When an interstitial W atom (W_i) in ditantalum nitride (P-31m) is calculated with r²SCAN, the partial charge on tungsten from Bader analysis is -1.05 e, the local magnetic moment on W is 0 μ_B, the Ω_rel is 21.7 Å3 and the d_min(W-Ta) is 2.28 Å. We ran r2SCAN on r2SCAN+rVV10 geometries on a surface W atom (bonded to 10 W, and to C and Ni of the adsorbate; level with the adsorbate-free surface's top heavy atom; one of 2 alike) beside the adsorbed product of the step Ni(CO)4 → Ni(CO)3* + CO* on bare W(110) (coverage 0.88 per nm²) (remark: the product may have lower forms) and found that its W Bader charge (ground state) is 0.26 e, its net Bader charge of the core-ionized tungsten atom, core-hole charge included is -0.35 e and its max–min spread in initial-state W 4f7/2 chemical shifts among like atoms is 0.21 eV. We ran r2SCAN on r2SCAN+rVV10 geometries on a W atom (bonded to 4 N, and to Ni of the surface) of intact adsorbed W(NtBu)2(NMe2)2 on clean NiSi(010) surface (indexed in Pnma with b as the shortest axis) (coverage 0.44 × 10¹⁴ cm⁻²) (remark: the thin slab distorts; the surface is metastable, as it has a lower form; partly dissociated, with a bond stretched by over 18%) and found that its W Bader charge (ground state) is 1.94 e, its net Bader charge of the core-ionized tungsten atom, core-hole charge included is 1.48 e and its Bader electrons gained by the adsorbate upon core-hole creation (overestimates the charge transfer) is 1.19. When Re at the W position (Re_W) in 2H-tungsten diselenide (2H polytype, at the measured lattice, charge -1, atom: W with 6 Se at 2.51 to 2.56 Å, 3.6 Å from the defect) is calculated with r²SCAN, the net Bader charge on W in the ground state is 1.07 e and the Δq_Bader(W) relative to the pristine bulk is -0.01 e.